DFT results

We ran HSE06 on a neutral Al vacancy (site 1 of 2) in GaAlAs2 [P3m1] (under +2.4% of biaxial strain in the (0001) plane, 32-atom cell) (remark: doubtful) and found that its net spin magnetic moment per cell is 0.000 Bohr magnetons and its largest atomic spin magnetic moment is 0.000 Bohr magnetons.
We ran PBEsol+D3(BJ) on a neutral F_i center in rhombohedral PI3 [R-3] (32 atoms per supercell) and found that its net spin magnetic moment per cell is 1 Bohr magnetons and its largest atomic spin magnetic moment is 0.118 Bohr magnetons.
When a neutral Nb vacancy in Li2TaNbO6 [R3] (40-atom cell) is calculated with mBJ, the net spin magnetic moment per cell is 5 Bohr magnetons and the largest atomic spin magnetic moment is 0.901 Bohr magnetons.
When a Bi_Cr center in tetragonal BaCrO2 [P4/mmm] (sublattice concentration 1/8) is calculated with PBE (remark: doubtful: the moment doesn't fit the electron count, so bands are partly filled on this k-mesh), the net spin magnetic moment per cell is 2.706 Bohr magnetons and the largest atomic spin magnetic moment is 3.226 Bohr magnetons.
We ran PBEsol+U on a neutral v_Ti center in orthorhombic Sr2TiO4 [Immm] (35-atom supercell at -0.75% (100) epitaxial strain) and found that its net spin magnetic moment per cell is 4 Bohr magnetons and its largest atomic spin magnetic moment is 0.639 Bohr magnetons.
When a Pb_In center in CuPt-ordered InAlP2 [R3m] (sublattice concentration 1/7) is calculated with PBEsol, the net spin magnetic moment per cell is 0.911 Bohr magnetons and the largest atomic spin magnetic moment is 0.109 Bohr magnetons.
When an Ag_Si center in orthorhombic GeSiO4 [Cmmm] (sublattice concentration 1/4) is calculated with PBE+D3(BJ) (remark: doubtful), the net spin magnetic moment per cell is 0.500 Bohr magnetons and the largest atomic spin magnetic moment is 0.172 Bohr magnetons.
We ran PBE on an In_Sn center (site 1 of 2) in rhombohedral CdZnSn2O6 [R3] (sublattice concentration 1/8) and found that its net spin magnetic moment per cell is 0.998 Bohr magnetons and its largest atomic spin magnetic moment is 0.073 Bohr magnetons.